compound  symmetry  system  theory  result
magnesium orthosilicate  #36  cobalt at the magnesium position (6-fold site), with 12.5% cobalt  DFT-HSE06  lattice constant a 2.758 Å; lattice constant b 9.405 Å; lattice constant c 9.363 Å; mean distance from the doped site to its 6 nearest neighbours 2.080 Å; change in volume per atom 0.368 %
SnSi4C3Ge2  #156  neutral carbon antisite on the germanium site (site 1 of 2), supercell size: 30 atoms  rev-vdW-DF2  density of states within about 0.4 eV of the Fermi level 0.108 states/eV per atom
Ni2Pd5Co3  #156  silver at the nickel position (site 1 of 2), with 25% silver  DFT-PBEsol  density of states within about 0.4 eV of the Fermi level 1.205 states/eV per atom; spin polarisation near the Fermi level -56.67 %; net spin moment of the cell 16.16 μB; largest spin moment on one atom 2.028 μB
Ru2MgGe2  #127  neutral magnesium antisite on the ruthenium site, supercell size: 30 atoms  TM  density of states within about 0.4 eV of the Fermi level 0.354 states/eV per atom